Simulation summary

## Ti4 Zn1 (No. 139), niobium incorporated on the titanium sublattice (next to 12 Ti), 1-in-20 replacement
HSE06 results
substitution energy: 0.15 eV